Formula  System  Method  Remark  Lower bound on log10(r_uptake on Ru(0001) / r_uptake on Ta2O5) at 150 °C  Lower bound on log10(r_uptake on Ru(0001) / r_uptake on Ta2O5) at 250 °C  Lower bound on log10(r_uptake on Ru(0001) / r_uptake on Ta2O5) at 350 °C  Maximum log10 ratio of uptake rates, Ru(0001) over Ta2O5, at 150 °C (upper bound)  Maximum log10 ratio of uptake rates, Ru(0001) over Ta2O5, at 250 °C (upper bound)  Maximum log10 ratio of uptake rates, Ru(0001) over Ta2O5, at 350 °C (upper bound)
bare Ru(0001) versus amorphous Ta2O5 with 4.7 OH per nm²  initial uptake of (benzene)(1,3-cyclohexadiene)ruthenium with no inhibitor, precursor at 10 Pa  transition-state theory on rev-vdW-DF2//r2SCAN+rVV10 (no better than guessing on published processes)  this method missed its lab check on sticking probabilities; first steps on ideal surfaces, not a film's selectivity; one patch of a glass that a learned potential made; the limits are for a further step that takes 1 s or no time; the slab has a lower form; this approach missed its lab check on selectivity; uptake on Ru(0001) may be too high; uptake on Ta2O5 may be too low  1.3  2.1  2.6  14.2  15.1  15.7